First-principles data

Mg on Si's site next to S on C's site in 4H-SiC in P63mc (4H polytype, charge +1, C3v symmetry, local vibrational mode: the 2nd highest of 2, mostly of atoms other than the defect's Mg, in a phonon gap) was studied in r2SCAN (remark: its lab check passed, but had no case like this; a nearby empty level may soften the modes too much), where its ¹²C→¹³C isotope shift of the harmonic frequency for one C atom 2.07 Å from the defect's Mg equals -12.7 cm^-1. Within r2SCAN, a H interstitial (Hᵢ) in θ-Al₂O₃ in C2/m, monoclinic (charge -1, Cs symmetry, local vibrational mode: the 2nd highest of 3) is found to have a H→D isotope shift of the defect's harmonic vibrational frequency of -510.4 cm^-1 and a ν(H)/ν(D) (harmonic, H → D at the defect) of 1.393. Within r2SCAN, the O-Ti pair (Oᵢ–Ti_Hf) in polar orthorhombic HfO₂ in Pca2₁, orthorhombic (charge 0, at a 3-fold site of O, C1 symmetry, local vibrational mode: the only one, mainly a stretch of O-O) (remark: its lab check passed, but had no case like this; the structure may be metastable in r2SCAN) is found to have a Δω_harm (¹⁶O → ¹⁸O at the defect O) of -26.2 cm^-1 and a ν_harm(¹⁸O) − ν_harm(¹⁶O) for substitution of one oxygen atom 1.44 Å from the O of the defect of -25.5 cm^-1.